Simulation summary

At the PBEsol level, Ge on the W site (GeW) in 2H-WTe2 (1 out of 8) shows a calculated highest occupied to lowest unoccupied eigenvalue gap of 0.000 eV.

At the rev-vdW-DF2 level, a neutral Ti-site vacancy (VTi) (next to 4 S and 2 Se) in a sheet of Ti2Hf3S4Se6 (supercell of 30 atoms) shows a calculated highest occupied to lowest unoccupied eigenvalue gap of 0.000 eV.